First-principles data

r2SCAN+rVV10 predicts that Fm-3m Rb2SnCl6(110) on F-43m ZnSe(110) has a work of separation W_sep of 0.105 J/m², a closest atomic contact across the interface of 2.68 Å and an interface dipole Δ of -0.428 eV.
r2SCAN with HSE06 band edges predicts that Cr3Si on InGaAs2(001) (remark: this method failed a lab check: a barrier's change between two contacts on one III–V crystal; this method failed a lab check: a barrier's change between two nitrides or other such compounds on Si or Ge) has an n-type Schottky barrier height of -0.0401 eV and a p-type Schottky barrier height of 0.559 eV.
DFT (r2SCAN) gives ScSi on top of Ge (001) an energy per unit interface area of 0.437 J/m².
DFT (r2SCAN) gives ScAs on top of AlP (001) an energy per unit interface area of 1.12 J/m².
r2SCAN+rVV10 predicts that cubic CoAl (110) on a tetragonal MnIr (110) substrate has a work of separation W_sep of 4.86 J/m², a closest atomic contact across the interface of 2.34 Å and a junction contact potential of 0.114 eV.
r2SCAN+rVV10 gives trigonal BaZnO2 (0001) on a rhombohedral B6As (01-12) substrate a work of separation W_sep of 2.84 J/m², a closest atomic contact across the interface of 1.40 Å and an interface dipole Δ of -2.53 eV.
DFT (r2SCAN) predicts that VSi2 on top of Si (110) has an energy per unit interface area of 1.62 J/m².
r2SCAN+rVV10 gives Pa-3 SrN2O6(100) on I4/m XeIF7(001) a work of separation W_sep of 0.160 J/m², a closest atomic contact across the interface of 2.68 Å and an interface dipole Δ of 0.828 eV.
r2SCAN+rVV10 predicts that body-centered cubic Mo (111) on a hexagonal Pt2Si3 (0001) substrate has a work of separation W_sep of 4.23 J/m², a closest atomic contact across the interface of 2.45 Å and a junction contact potential of -0.412 eV.
a dielectric-dependent hybrid with spin–orbit coupling gives the PbZrO3–SrSnO3 heterointerface grown on PbSn0.75Ti0.25O3(001) (remark: this method failed a lab check: barrier for electrons) a conduction-band edge of SrSnO3 above that of PbZrO3 of -0.497 eV.
r2SCAN+rVV10 gives cubic BeSe (110) on a cubic Ge (110) substrate, fit 2 a work of separation W_sep of 0.746 J/m², a closest atomic contact across the interface of 2.29 Å and an interface dipole Δ of 0.119 eV.
r2SCAN+rVV10 gives hexagonal Hf (0001) on a monoclinic AlGa3N4 (010) [wurtzite (11-20)] substrate a closest atomic contact across the interface of 2.13 Å and an interface dipole Δ of 0.791 eV.